Simulation summary

HSE06 on r2SCAN geometries gives a Zn atom (bonded to 4 O; to 5 O without the defect; 3.59 Å from the defect) at an O vacancy holding two H (charge +2; as one H on metal and a hydroxyl; the missing O was bonded to 3 In; nearest metals In at 2.0 Å, In at 2.1 Å, In at 2.3 Å, Zn at 3.1 Å and In at 3.2 Å) in non-crystalline InGaZnO4 (remark: such values missed their lab check; a learned potential made the glass) a ⁶⁷Zn quadrupole coupling constant (C_Q) of -24.8 MHz.